crystal, system, method, remark, result
β-Si3N4(0001) covered with NH2 (6.0 nm⁻²) and NH (6.0 nm⁻²), "band of the antisymmetric Si-N stretch of NH bonded to two Si (one mode per cell) at the reacting site after the step N-H* + SiHCl3 → N-SiHCl2* + HCl, slab model with a cell area of 1.5 nm²", r2SCAN+rVV10, not checked against measurements; the product may have lower forms, IR intensity per cell with the field normal to the surface 84 km/mol
alpha-cristobalite SiO2 (101) surface carrying 4.9 × 10¹⁴ single silanols/cm², "band of the O-H stretch of OH bonded to Si (one mode per cell) at the reacting site before the step O-SiMe3* + HfCl4 → O-HfCl3* + SiMe3Cl (earlier: SiMe3(NMe2) binds at O-H and loses NMe2 as HNMe2), slab model with a cell area of 1.6 nm²", GGA-PBEsol, "not checked against measurements; rough, from few k-points", IR intensity per cell summed over both in-plane directions 250 km/mol